Simulation summary

crystal & symmetry & system & theory & remark & result \\
\hline
tetragonal B$_{2}$NP & #115 & - & DFT-r2SCAN & - & static k value 9.9 \\
Sr6Ca2N4Se & R3m & +1.6% biaxial strain in the (0001) plane, other dimensions held & DFT-HSE06 & - & calculated minimum direct band gap 0.798 eV; strain energy per atom 4.012 meV/atom; average in-plane stress (tensile positive) 1.460 GPa \\
rhombohedral FrRb$_{2}$Ag$_{3}$Bi$_{2}$ & #166 & - & DFT-PBEsol & - & elastic Debye temperature θ$_{D}$ 120.5 K \\
tetragonal Hf$_{2}$WIn & #123 & - & DFT-HSE06 & - & N(E) within ~0.2 eV of E$_{F}$ 0.365 states/eV per atom; average Fermi velocity 5.840 10⁵ m/s \\
trigonal InGa$_{3}$Sb$_{4}$ & #156 & - & DFT-r2SCAN & doubtful & c-axis lattice thermal conductivity at 300 K 10.96 W m-1 K-1 \\
monoclinic Be$_{2}$Zn$_{2}$TeS$_{3}$ & #8 & - & HLE17 & - & m$_{h}$* (harmonic average over directions) 0.463 m0 \\
Pt2In2B & Immm & - & PET-MAD-S 1.6 (machine-learned potential) & without LO-TO splitting & highest phonon wavenumber at q = 0 (without LO–TO splitting) 542 cm^-1 \\
cubic Ti$_{2}$PdAg & #225 & - & BEEF-vdW & - & N(E) within ~0.2 eV of E$_{F}$ 1.365 states/eV per atom; average Fermi velocity 2.261 10⁵ m/s; spin polarization near the Fermi level 32.05 %; maximum atom-resolved spin moment 0.718 μ_B \\